Simulation summary

conversion of adsorbed NH₃ and adsorbed oxygen into adsorbed NH₂ and adsorbed OH on Ni(111) | optB88-vdW//rev-vdW-DF2 (remark: the same calculation in rev-vdW-DF2 missed its lab check; a lower minimum lies just before the saddle) | E_a relative to separately adsorbed reactants: 1.00 eV
low quartz (SiO₂), interstitial platinum (Ptᵢ), net spin moment: 1 μB for charge +1, 0 μB for charge 0 | DD-r2SCAN | mass-weighted lattice relaxation ΔQ between the +1 and 0 charge states: 9.24 amu^½ Å | largest single-atom relaxation between charge states +1 and 0: 0.44 Å
a free-standing (010) film of 6 cation layers cut from polar orthorhombic (Pca21) HfO2, polar axis c, with 2 × (O added as a peroxide) on each face per 26 Å² cell | LDA on r2SCAN+rVV10 geometries (remark: not checked against measurements) | surface energy σ (mean of both faces, relative to the crystal and free O2 at 0 K): 1.85 J/m² | relative energy (references: bulk monoclinic P21/c and free O₂, 0 K): 554.5 meV per cation | E_rel of the parent crystal (reference: bulk monoclinic P21/c): 48.6 meV per cation | chemisorption energy per O from O₂ as a peroxo species on the bare film (negative when favoured): -0.233 eV | absolute electrostatic potential energy difference between the vacuum regions on either side of the slab: 1.13 eV
gaseous NH2, name: amino radical | binary-encounter-Bethe (BEB) theory on Hartree-Fock orbitals with an ωB97M-V threshold (remark: not checked against measurements) | k_iz (Maxwellian, T_e = 2 eV): 2.2e-17 m³/s | k_iz (Maxwellian, T_e = 3 eV): 2.6e-16 m³/s | k_iz (Maxwellian, T_e = 5 eV): 2.2e-15 m³/s | k_iz (Maxwellian, T_e = 10 eV): 1.4e-14 m³/s
wurtzite GaN [P63mc], Si on Ga's site, charge +1, C3v symmetry, local vibrational mode: the 2nd highest of 5, mostly of atoms other than the defect's Si | PBEsol at r2SCAN's lattice (remark: may lie within the host's longitudinal optical band) | harmonic wavenumber ν̃: 749 cm^-1
short-circuited Ir(111)/wurtzite GaN(0001)/Ir(111) capacitor, 8 cation monolayers numbered in the direction of the polarization, single-domain state, abrupt contacts to face-centred cubic Ir strained onto the film | r2SCAN+rVV10 (remark: not checked against measurements) | mean Bader charge per cation in cation plane 1: 1.60 e | mean Bader charge per cation in cation plane 2: 1.62 e | mean Bader charge per cation in cation plane 3: 1.62 e | mean Bader charge per cation in cation plane 4: 1.62 e | mean Bader charge per cation in cation plane 5: 1.62 e | mean Bader charge per cation in cation plane 6: 1.62 e
gas-phase dissociative electron attachment e⁻ + Ru(OMe) → Ru⁻ + OCH3 | r2SCAN-D4//ωB97X-D3(BJ) (remark: not checked against measurements; an atom's spin-orbit lowering may be too small) | thermodynamic threshold energy at 0 K: 1.97 eV
the gas-phase dissociative ionization e⁻ + CClBrI → CClI⁺ + Br + 2 e⁻ | PBE0-D3(BJ)//ωB97X-D3(BJ) (remark: not checked against measurements) | thermodynamic threshold energy at 0 K: 10.99 eV
Ge(111), with one H on each top Ge atom, etch step (*Ge)3GeH + H2O(g) + NH3(g) → (*Ge)3Ge(OH) + H2(g) + NH3(g) (H2O replacing H, with NH3 as the proton's relay), 1.25 nm² cell | r2SCAN+rVV10 (remark: its k-points omit Γ, so the gap may be too wide) | vacuum-referenced energy of the slab's lowest unoccupied state after reaction and desorption of any volatile product: -3.27 eV
aqueous cleavage of the Si-O bond of Si(OH)-O at a bridgehead of the cage Si(OSiH2O)3SiH (a cluster model of SiO2) by HF, 3 extra explicit H2O, [etchant] = 1 M, associative pathway | ωB97M-V/SMD//B3LYP-D4 (remark: this method missed its lab check; the change with temperature is unreliable) | ΔG‡ at 80 °C (maximum rise in G from the reactants or any prior minimum): 68.2 kJ/mol | log10 of the per-bond transition state theory rate in s⁻¹ at 80 °C in 1 M etchant: 2.8
(111)-oriented SrTiO₃/SrZrO₃ perovskite superlattice, single P21/c domain at 0 K, 1 then 3 cation planes repeated, cell clamped at its stress-free dimensions, pseudocubic axes c ≥ b ≥ a | DFT (PBEsol) (remark: not checked against measurements; omits the quantum motion that keeps real SrTiO3 non-polar) | average static dielectric constant: 57.7 | static k value (out of plane): 52.1 | static k-value in the a direction: 59.8 | static dielectric constant along b: 56.7 | static ε_r along c: 56.7
β-Ga₂O₃ [C2/m, no. 12], substitutional silicon impurity at the gallium site (Si_Ga), q = +1, 4-fold coordinated Ga site, host Ga–O bond lengths 1.84–1.87 Å | DFT (r2SCAN) | Bader partial charge q on one oxygen atom lying 1.6 Å from the defect center: -1.50 e | 3-atom average of the O net atomic charge (Bader) at 1.7 Å from the defect center: -1.49 e | 2-atom average of the Ga net atomic charge (Bader) at 3.0 Å from the defect center: 1.92 e | 5-atom average of the Ga net atomic charge (Bader) at 3.3 Å from the defect center: 2.00 e | 3-atom average of the O net atomic charge (Bader) at 3.3 Å from the defect center: -1.30 e | Bader partial charge q on one oxygen atom lying 3.4 Å from the defect center: -1.29 e